Computed values

Si0.5Ge0.5(100), with OH on each dimer's Si and H on its Ge, on alternate sides of the row, Si atom (in C3H9Si; bonded to 3 C, and to O of the surface) of reacted SiHMe3 (split into C3H10OSi (with OH from the slab, with no bond to the surface) and H (on Si)), coverage 0.82 per nm² by r²SCAN on r²SCAN+rVV10 geometries (remark: one random arrangement of the alloy; other products may be lower) -> Bader atomic charge q(Si) in the electronic ground state 2.90 e, Q_Bader of Si (final state, incl. core-hole charge) 2.22 e, Bader electrons gained by the adsorbate upon core-hole creation (overestimates the charge transfer) 0.23
dried amorphous SiO2, with strained, exposed Si and 1.4 free OH per nm², Si atom (bonded to 3 O and C) of intact adsorbed SiPh(OMe)3, coverage 0.69 per nm² by r²SCAN on r²SCAN+rVV10 geometries (remark: one small patch, and a learned potential made the glass; the surface is metastable, as it has a lower form; at best metastable, as a reacted form is lower) -> Bader atomic charge q(Si) in the electronic ground state 3.09 e, Q_Bader of Si (final state, incl. core-hole charge) 2.92 e, Bader electrons gained by the adsorbate upon core-hole creation (overestimates the charge transfer) 0.08
4H-silicon carbide [P63mc], pair made of antisite C on the Si sublattice and a F-on-C substitution, 4H polytype, charge -3, on the Si site with 4 C at 1.89 to 1.90 Å by r2SCAN -> atoms-in-molecules (AIM) charge of one silicon atom 3.2 Å from the defect's center 2.74 e, 2-atom average of the C net atomic charge (Bader) at 3.2 Å from the defect center -2.74 e, atoms-in-molecules (AIM) charge of one carbon atom 3.3 Å from the defect's center -2.73 e, atoms-in-molecules (AIM) charge of one silicon atom 3.5 Å from the defect's center 2.74 e, 2-atom average of the Si net atomic charge (Bader) at 3.6 Å from the defect center 2.75 e, atoms-in-molecules (AIM) charge of one silicon atom 3.7 Å from the defect's center 2.75 e